DFT results

Task: estimate the r2SCAN on HSE06 geometries result for a complex of Ti on the Hf site and Zr on the Hf site in HfO2 (hafnium(IV) oxide) (Pca21, no. 29) (-2 charge state, S = 1, near-C1 symmetry) (remark: the electron may be partly the host's own).
Answer: combined contribution of all hafnium atoms to the net spin magnetisation 0.14 electrons, combined contribution of all oxygen atoms to the net spin magnetisation 0.27 electrons, combined contribution of all titanium atoms to the net spin magnetisation 1.57 electrons and combined contribution of all zirconium atoms to the net spin magnetisation 0.02 electrons